DFT (PBEsol) predicts that the (10-10) surface of MgScPd4Ga2 (R-3m) (3.8 Å film) has a calculated band gap of 0.00 eV.
DFT (r2SCAN) predicts that IrCoAl2 (P4/mmm) has a density of states within about 0.2 eV of the Fermi level of 0.216 states/eV per atom, a spin polarisation near the Fermi level of 31.65 % and a largest spin moment on one atom of 0.564 μB.
rev-vdW-DF2 predicts that a Re substitutional on Al (site 1 of 2) in monocalcium aluminate (P21/m) (1 in 8) has a net spin moment of the cell of 2.001 μB and a largest spin moment on one atom of 1.582 μB.
rMS-RPBEl predicts that Sc5Au4In (P4/mmm) has a density of states within about 0.2 eV of the Fermi level of 0.635 states/eV per atom.
hybrid DFT (HSE06) gives Hg substituting for In in Ti2MnIn (P4/mmm) (1 in 8) (remark: doubtful: it includes the strain energy of another functional's geometry) a substitution energy of 0.16 eV.
DFT (PBEsol) gives a Ni substitutional on Au in sodium aurate (Cmcm) (1 in 8) a net spin moment of the cell of 1 μB and a largest spin moment on one atom of 0.536 μB.
HISS predicts that a Co substitutional on Cd in stannite Cu2CdSiTe4 (1 in 4) has a calculated widest gap near the Fermi level of 1.525 eV, a calculated gap between filled and empty levels of 1.525 eV, a net spin moment of the cell of 3 μB and a largest spin moment on one atom of 2.679 μB.
DFT (PBEsol) predicts that a (1 0 0)-oriented Cs2CuAuBr6 surface (I4/mmm) (7.5 Å film) has an electron affinity of 5.01 eV.
BLYP gives an Au substitutional on Pd in WIr2Pd (P-6m2) (under +0.75% of biaxial strain in the (0001) plane, 25% Au) a density of states within about 0.4 eV of the Fermi level of 0.596 states/eV per atom.
hybrid DFT (HSE06) gives a (0 1 0)-oriented Mg3RhGa2 surface (Immm) (8.8 Å film) a density of states within about 0.2 eV of the Fermi level of 0.349 states/eV per atom.
DFT (r2SCAN) predicts that neutral O at an interstitial site in Co7Ge2Si2 (P3m1) (33-atom cell) has a density of states within about 0.4 eV of the Fermi level of 0.763 states/eV per atom, a spin polarisation near the Fermi level of -39.74 %, a net spin moment of the cell of 15.61 μB and a largest spin moment on one atom of 1.665 μB.
DFT (PBEsol) predicts that a P substitutional on As (9-fold site) in CaRh6As4 (P-6m2) (1 in 12) has a substitution energy of -0.85 eV.
HISS gives a (11-20)-oriented Ba2Ag2AsSb surface (P-6m2) (7.0 Å film) an ionization potential of 4.07 eV.
DFT (PBEsol) gives a (0 0 1)-oriented CaMg4Pd2 surface (P42/mnm) (4.4 Å film) (remark: doubtful) a density of states within about 0.2 eV of the Fermi level of 0.470 states/eV per atom.
r2SCAN+D3(BJ)+SOC predicts that the (001) surface of SrBiAs (Cmcm) (10.8 Å film) has a work function of 3.43 eV.
DFT-LDA predicts that the (11-20) surface of Cd2SSe (P3m1) (8.4 Å film) has an ionization potential of 6.08 eV.